[GGA-PBEsol] Co3Si (P6_3/mmc), Ir-on-Si substitution, site fraction 1/6: N(E) within ~0.4 eV of EF = 1.399 states/eV per atom
[HSE] RbCaF3 (P4/mbm), (100) facet, 12.5 Å thick film: ionization potential = 8.71 eV